| compound | system | method | remark | result |
|---|---|---|---|---|
| ZnEt2 adsorbed on GaN(0001), with three F for every four top Ga atoms | adsorbed as the whole molecule, 0.95 per square nanometre | r2SCAN+rVV10 | the slab has an unscreened polarization field; at best metastable, as a reacted form is lower in r2SCAN+rVV10; a bond of the surface opens | slab deformation energy 1.98 eV; adsorbate preparation energy 1.82 eV; ΔE_int of the deformed adsorbate and slab -6.31 eV; E_ads,nl (nonlocal dispersion part of the adsorption energy) -0.61 eV |
| EtOH adsorbed on Ge(100)-(2×1), with one SH and one H on each dimer, and every SH on the same side of the row | adsorbed as the whole molecule, 0.78 per square nanometre | r2SCAN+rVV10 | - | slab deformation energy 0.05 eV; adsorbate preparation energy 0.02 eV; ΔE_int of the deformed adsorbate and slab -0.63 eV; E_ads,nl (nonlocal dispersion part of the adsorption energy) -0.22 eV |
| CO-adsorbed fluorinated α-Al2O3(0001) slab with 5.1 terminal and 5.1 bridging F per nm² | adsorbed as the whole molecule, 0.73 per square nanometre | r2SCAN+rVV10 | - | slab deformation energy 0.39 eV; adsorbate preparation energy 0.00 eV; ΔE_int of the deformed adsorbate and slab -0.83 eV; E_ads,nl (nonlocal dispersion part of the adsorption energy) -0.13 eV; ΔE_ZPE on adsorption 0.06 eV; harmonic wavenumber of the highest-frequency adsorbate mode 2269 cm-1 |
| HNMe2 adsorbed on bare Ag(111) | coverage 0.87 per nm², intact | r2SCAN+rVV10 | - | slab deformation energy 0.02 eV; adsorbate preparation energy 0.01 eV; ΔE_int of the deformed adsorbate and slab -0.88 eV; E_ads,nl (nonlocal dispersion part of the adsorption energy) -0.32 eV |
| NiCp2 adsorbed on Si(111), with one H on each top Si atom | adsorbed as the whole molecule, 0.87 per square nanometre | r2SCAN+rVV10 | - | slab deformation energy 0.00 eV; adsorbate preparation energy 0.00 eV; ΔE_int of the deformed adsorbate and slab -0.36 eV; E_ads,nl (nonlocal dispersion part of the adsorption energy) -0.31 eV |
| N2 adsorbed on the hydroxylated bixbyite In2O3 (111) surface (3.4 bridging OH nm⁻²) | adsorbed as the whole molecule, 0.56 per square nanometre | r2SCAN+rVV10 | - | slab deformation energy 0.00 eV; adsorbate preparation energy 0.00 eV; ΔE_int of the deformed adsorbate and slab -0.21 eV; E_ads,nl (nonlocal dispersion part of the adsorption energy) -0.11 eV; ΔE_ZPE on adsorption 0.02 eV; harmonic wavenumber of the highest-frequency adsorbate mode 2427 cm-1 |
| SF6 adsorbed on fluorinated rutile SnO2(110), with 4.7 terminal F and 4.7 bridging F per nm² | coverage 0.78 per nm², intact | r2SCAN+rVV10 | - | slab deformation energy 0.00 eV; adsorbate preparation energy 0.00 eV; ΔE_int of the deformed adsorbate and slab -0.31 eV; E_ads,nl (nonlocal dispersion part of the adsorption energy) -0.23 eV |
| PH3 on α-cristobalite SiO2(101) with 4.9 Si-H/nm² | adsorbed as the whole molecule, 0.61 per square nanometre | r2SCAN+rVV10 | - | slab deformation energy 0.00 eV; adsorbate preparation energy 0.00 eV; ΔE_int of the deformed adsorbate and slab -0.18 eV; E_ads,nl (nonlocal dispersion part of the adsorption energy) -0.11 eV; ΔE_ZPE on adsorption 0.03 eV; harmonic wavenumber of the highest-frequency adsorbate mode 2421 cm-1 |
| MeOH adsorbed on AlN(10-10), with one F on each top Al and one H on each top N | adsorbed as the whole molecule, 1.08 per square nanometre | r2SCAN+rVV10 | - | slab deformation energy 0.08 eV; adsorbate preparation energy 0.01 eV; ΔE_int of the deformed adsorbate and slab -0.88 eV; E_ads,nl (nonlocal dispersion part of the adsorption energy) -0.16 eV; ΔE_ZPE on adsorption 0.05 eV; harmonic wavenumber of the highest-frequency adsorbate mode 3752 cm-1 |